DFT results

1. Co<sub>2</sub>Al (P6<sub>3</sub>/mmc, hexagonal), cell parameters taken from Pd<sub>2</sub>Al: LDA magnetization M 0.80 Bohr magnetons per atom
2. Ba<sub>2</sub>IrScO<sub>6</sub> (P4/mmm, tetragonal), P4/mmm chemical order, 67% hetero-pairs: PBEsol magnetization M 0.05 Bohr magnetons per atom